DFT results

Task: estimate the r2SCAN+rVV10 result for the etch step SF6(g) → F (on 1 Si) + SF5 (near the surface, with no covalent bond to it), with the surface's N-Si and N-Si parted (SF6 breaking its S-F bond) on bare β-Si3N4(10-10) (1.32 nm² cell) (remark: not checked against measurements).
Answer: adsorption energy of the pre-reaction complex (negative if exothermic) -0.32 eV and product energy minus the sum of the isolated reactant energies -2.76 eV

Task: estimate the HSE06-D3(BJ)//r2SCAN+rVV10 result for the reaction O-Co(C5H5)* + H2O → O-Co(OH)* + CpH (co-reactant's ligand exchange; following O-H* + CoCp2 → O-Co(C5H5)* + CpH; the grafted Co is bonded to one O and two OH of the surface) on hydroxylated alpha-Al2O3 (0001) surface with 15.3 bridging OH groups per square nanometre (periodic surface cell, 1.37 nm²) (remark: not checked against measurements; the reference surface isn't in its lowest form; the reference surface relaxed to a lower form; the surface rearranged as it relaxed).
Answer: precursor-state adsorption energy before reaction (negative = bound) -0.65 eV, energy of the separated products relative to the separated reactants 0.86 eV, E_rxn with the gaseous product still adsorbed, relative to the separated reactants 0.42 eV and energy cost of desorbing the gaseous product from the surface 0.43 eV